Computed values

When tetragonal Mg2BeZn2Te5 (space group I-4m2, no. 119) (-2.4% uniaxial strain along [110]) is calculated with DFT (PBEsol), the E_strain is 1.882 meV per atom and the applied uniaxial stress (σ > 0 for tension) is -0.794 GPa. When tetragonal Ba3LaAg4 (space group P4/mmm, no. 123) is calculated with DFT (PBEsol), the mean density of states in a window of roughly ±0.2 eV centred on EF is 0.935 states/eV per atom. We ran MN15 on orthorhombic InGa3AsBi3 (space group Amm2, no. 38) (remark: doubtful: the k-mesh, or the interpolation on it, may be too coarse) and found that its calculated energy gap is 0.9 eV. When cubic TiCoP (space group F-43m, no. 216) is calculated with PET-OMat-S (machine-learned potential), the V/N is 13 Å³/atom.